{"formula": "SrV2O6", "sg": "Pnma", "xc": "r²SCAN", "magnetic moment [μB per atom]": 0.0}
{"formula": "RuWO₄", "sg": "#18", "xc": "r²SCAN+U", "magnetic moment [μB per atom]": 0.0}
{"formula": "Re₄Si₇", "sg": "#116", "xc": "r²SCAN", "magnetic moment [μB per atom]": 0.0}
{"formula": "Na₄Pd₂O", "sg": "#129", "xc": "r²SCAN", "magnetic moment [μB per atom]": 0.0}